DFT results

crystal & case & method & remark & result \\
\hline
SiH4 adsorbed on bare monoclinic ZrO2(-111) & coverage 0.75 per nm², intact & r²SCAN+rVV10 & at best metastable, as a reacted form is lower in r2SCAN+rVV10 & net Bader charge on the adsorbate 0.17 e; vacuum level shift on adsorption 0.33 eV \\
AlH(Me-amd) on Al/Ir-terminated IrAl(110) & Me-amd: N,N'-dimethylacetamidinate & rev-vdW-DF2 & a bond is so stretched that an adsorbate may be little more than its pieces & net Bader charge on the adsorbate 1.12 e; work function change on adsorption (one adsorbate per 1.02 nm²) -1.71 eV; highest harmonic wavenumber of the adsorbate 3059 cm-1 \\
H$_2$ on (CH$_3$)$_3$CN-precovered Mo(110) (1.7 (CH$_3$)$_3$CN/nm²) & 1.75 nm² cell & rev-vdW-DF2 & - & net Bader charge on the adsorbate -0.17 e; work function change on adsorption -0.06 eV; highest harmonic wavenumber of the adsorbate 2488 cm-1 \\
Ru(0001) with adsorbed RuCl & - & rev-vdW-DF2 & - & net Bader charge on the adsorbate -0.18 e; work function change on adsorption (one adsorbate per 1.02 nm²) 0.43 eV; highest harmonic wavenumber of the adsorbate 397 cm-1 \\
TiI4 adsorbed on the clean α-Al2O3(0001) surface & coverage 0.73 per nm², intact & r²SCAN+rVV10 & partly dissociated, with a bond stretched by over 18%; at best metastable, as a reacted form is lower in r2SCAN+rVV10 & net Bader charge on the adsorbate -0.35 e; vacuum level shift on adsorption 0.49 eV \\
BMe3 adsorbed on Si(100)-(2×1), with one Cl on each dimer atom & coverage 0.85 per nm², intact & r²SCAN+rVV10 & - & net Bader charge on the adsorbate 0.00 e; vacuum level shift on adsorption 0.01 eV \\
(benzene)(1,3-cyclohexadiene)ruthenium adsorbed on β-Si3N4(0001) with 6.0 NH2 and 6.0 NH per nm² & coverage 0.67 per nm², intact & r²SCAN+rVV10 & - & net Bader charge on the adsorbate -0.02 e; vacuum level shift on adsorption 0.00 eV \\
WCl$_5$ on amorphous SiO$_2$ with 4.1 OH/nm² & coverage 0.69 per nm², intact & r²SCAN+rVV10 & one small patch, and a learned potential made the glass; the surface is metastable, as it has a lower form & net Bader charge on the adsorbate -0.07 e; vacuum level shift on adsorption 0.44 eV; magnitude of the adsorbate's Hirshfeld spin moment 0.97 μB \\
Ru(EtCp)2 adsorbed on bare NiSi(010), in the setting Pnma, whose b is the shortest axis & coverage 0.44 per nm², intact & r²SCAN+rVV10 & the thin slab distorts; the surface is metastable, as it has a lower form & net Bader charge on the adsorbate 0.00 e; work function change on adsorption -0.91 eV \\
SiH$_2$CH$_3$ on Co/Si-terminated CoSi(100) & - & rev-vdW-DF2 & - & net Bader charge on the adsorbate 0.10 e; work function change on adsorption (one adsorbate per 1.17 nm²) -0.24 eV; highest harmonic wavenumber of the adsorbate 3017 cm-1 \\
Cu(111) with adsorbed CHC(O)CF$_2$O & - & rev-vdW-DF2 & - & net Bader charge on the adsorbate -1.48 e; work function change on adsorption (one adsorbate per 0.9 nm²) 0.70 eV; highest harmonic wavenumber of the adsorbate 2918 cm-1 \\
AlMe2(OiPr) adsorbed on bare Rh(111) & coverage 1.01 per nm², intact & r²SCAN+rVV10 & partly dissociated, with a bond stretched by over 18%; at best metastable, as a reacted form is lower in r2SCAN+rVV10 & net Bader charge on the adsorbate 0.52 e; work function change on adsorption -0.89 eV \\